Computed values

When a neutral iron antisite on the nickel site (Fe(Ni)) in intermetallic NiFe in R3̄m (32-atom cell) is calculated with PBE, the mean outward NN displacement Δr around the defect is 0.011 angstrom and the displacement d_max of the most displaced host atom is 0.024 angstrom.